According to ωB97M-V/C-PCM//B3LYP-D4, Si–N bond cleavage by HF together with H3O⁺ in the silicon nitride cluster model Si(NH2)F2-NHSiH3 in aqueous solution (3 extra explicit H2O, [preassociated etchant] = 1 M, associative alternative to the lowest-energy path found) (remark: this method missed its lab check; ωB97M-V's Si-N barriers are far below those from measured etch rates) has a Gibbs free energy barrier at 25 °C (largest rise from the reactants or any preceding minimum) of 62.5 kJ mol⁻¹. According to ωB97M-V/C-PCM//B3LYP-D4, Ge–O bond cleavage in GeCl2(OH)-OGeH3 (a cluster model of GeO2) by F⁻ in aqueous solution (3 additional explicit water molecules, 1 M etchant, associative mechanism) (remark: this method missed its lab check) has a Gibbs free energy barrier at 25 °C (largest rise from the reactants or any preceding minimum) of 41.1 kJ mol⁻¹ and a log10 of the Eyring rate constant per bond (s⁻¹) at 25 °C and 1 M etchant of 5.6. According to PBE0-D3(BJ)/SMD//B3LYP-D4, the reaction in which HF cleaves the Ge–N bond of Ge(OH)3-NHGe(OH)3, a model fragment of an oxidised germanium nitride surface, in an aqueous medium (3 additional explicit water molecules, 1 M etchant, associative mechanism) (remark: this method missed its lab check) has a Gibbs free energy barrier at 25 °C (largest rise from the reactants or any preceding minimum) of 24.6 kJ mol⁻¹ and a log10 of the Eyring rate constant per bond (s⁻¹) at 25 °C and 1 M etchant of 8.5. At the LC-ωPBE-D3(BJ)/SMD//B3LYP-D4 level, the aqueous oxidation of the Ge-Sn bond of GeH2(OH)-SnH3 (a cluster model of GeSn) by H2O2 (3 further explicit waters, etchant at 1 mol/L, one-step oxidation) (remark: this method missed its lab check; B3LYP-D4 and ωB97M-V disagree, so the saddle may be misplaced) shows a Gibbs free energy barrier at 25 °C (largest rise from the reactants or any preceding minimum) of 181.2 kJ mol⁻¹ and a log10 of the Eyring rate constant per bond (s⁻¹) at 25 °C and 1 M etchant of -19.0. According to r2SCAN-D4/SMD//B3LYP-D4, Si–N bond cleavage by HF together with H3O⁺ in the silicon nitride cluster model Si(NH2)3-NHSi(OH)3 in aqueous solution (3 extra explicit H2O, [preassociated etchant] = 1 M, associative alternative to the lowest-energy path found) (remark: this method missed its lab check; ωB97M-V's Si-N barriers are far below those from measured etch rates) has a Gibbs free energy barrier at 25 °C (largest rise from the reactants or any preceding minimum) of 78.7 kJ mol⁻¹. According to PBE0-D3(BJ)/SMD//B3LYP-D4, H3O⁺-assisted cleavage of the Ti–O bond by HF in water for the TiF3-OTi(OH)3 cluster model of TiO2 (3 more waters included explicitly, 1 mol dm⁻³ etchant with its components already associated, metal first takes up the new ligand) (remark: this method missed its lab check; the metal has fewer neighbors than in many solids, so may react far more easily than its film; the metal may hold too few waters; ωB97M-V's barriers on metals are below measured ones; forms with a further bridge, which can be much lower, were left out) has a Gibbs free energy barrier at 25 °C (largest rise from the reactants or any preceding minimum) of 41.3 kJ mol⁻¹ and a log10(k_Eyring/s⁻¹) per bond at 25 °C with 1 mol/L pre-associated etchant of 5.6. At the r2SCAN-D4/SMD//B3LYP-D4 level, the Si-H oxidation step for SiGe in aqueous PAA (peracetic acid) modeled with the SiH(GeH3)2-H cluster (extra explicit H2O: 3, etchant: 1 mol/L, mechanism: one-step oxidation) (remark: this method missed its lab check; B3LYP-D4 and ωB97M-V disagree, so the saddle may be misplaced) shows a Gibbs free energy barrier at 25 °C (largest rise from the reactants or any preceding minimum) of 77.6 kJ mol⁻¹ and a log10 of the Eyring rate constant per bond (s⁻¹) at 25 °C and 1 M etchant of -0.8. According to DLPNO-CCSD(T)/CBS//B3LYP-D4 plus ωB97M-V/SMD solvation, Si–N bond cleavage in Si(NH2)2(OH)-NHSiH3 (silicon nitride cluster model) via acid hydrolysis with aqueous H3O⁺ (3 additional explicit water molecules, 1 M etchant, associative mechanism) (remark: this method missed its lab check; probably overstates the barrier, as another protonated group would leave first; ωB97M-V's Si-N barriers are far below those from measured etch rates) has a Gibbs free energy barrier at 25 °C (largest rise from the reactants or any preceding minimum) of 69.2 kJ mol⁻¹ and a log10 of the Eyring rate constant per bond (s⁻¹) at 25 °C and 1 M etchant of 0.7.